Simulation summary

We ran r2SCAN meta-GGA on SrSnO3 (P2_1/m, No. 11) and found that its bulk/shear modulus ratio is 1.80, its vl is 4.70 km s⁻¹, its shear wave velocity is 2.66 km s⁻¹, its average elastic wave velocity vm is 2.96 km s⁻¹, its θD is 344 K and its minimum lattice contribution to the thermal conductivity is 0.85 W/(m·K).
We ran r2SCAN+U on CaMnSiO4 (Cmcm, No. 63) and found that its bulk/shear modulus ratio is 2.54, its vl is 7.22 km s⁻¹, its shear wave velocity is 3.67 km s⁻¹, its average elastic wave velocity vm is 4.11 km s⁻¹, its θD is 529 K and its minimum lattice contribution to the thermal conductivity is 1.5 W/(m·K).
When AuAlTe2 (Ibam) is calculated with r2SCAN+rVV10, the bulk/shear modulus ratio is 1.57, the vl is 2.53 km s⁻¹, the shear wave velocity is 1.49 km s⁻¹, the average elastic wave velocity vm is 1.65 km s⁻¹, the θD is 159 K and the minimum lattice contribution to the thermal conductivity is 0.32 W/(m·K).
When Ca2InSn3 (Cmmm, No. 65) is calculated with r2SCAN meta-GGA (remark: metallic, and in good metals electrons carry most of the heat), the bulk/shear modulus ratio is 1.93, the vl is 3.63 km s⁻¹, the shear wave velocity is 2.01 km s⁻¹, the average elastic wave velocity vm is 2.24 km s⁻¹, the θD is 222 K and the minimum lattice contribution to the thermal conductivity is 0.47 W/(m·K).
When Cd5SeS4 (R3m, No. 160) is calculated with r2SCAN+rVV10, the bulk/shear modulus ratio is 3.89, the vl is 4.06 km s⁻¹, the shear wave velocity is 1.78 km s⁻¹, the average elastic wave velocity vm is 2.00 km s⁻¹, the θD is 202 K and the minimum lattice contribution to the thermal conductivity is 0.49 W/(m·K).
We ran r2SCAN meta-GGA on Nb5Mo4Al (P4/mmm) (remark: metallic, and in good metals electrons carry most of the heat) and found that its bulk/shear modulus ratio is 2.69, its vl is 5.94 km s⁻¹, its shear wave velocity is 2.96 km s⁻¹, its average elastic wave velocity vm is 3.32 km s⁻¹, its θD is 387 K and its minimum lattice contribution to the thermal conductivity is 1.0 W/(m·K).
When C5H6N2O5 (P-1) is calculated with r2SCAN+rVV10, the bulk/shear modulus ratio is 2.19, the vl is 4.42 km s⁻¹, the shear wave velocity is 2.35 km s⁻¹, the average elastic wave velocity vm is 2.63 km s⁻¹, the θD is 380 K and the minimum lattice contribution to the thermal conductivity is 1.2 W/(m·K).
We ran r2SCAN+rVV10 on Ba3AsS (P21/m) (remark: metallic, and in good metals electrons carry most of the heat) and found that its bulk/shear modulus ratio is 1.98, its vl is 3.40 km s⁻¹, its shear wave velocity is 1.87 km s⁻¹, its average elastic wave velocity vm is 2.08 km s⁻¹, its θD is 183 K and its minimum lattice contribution to the thermal conductivity is 0.35 W/(m·K).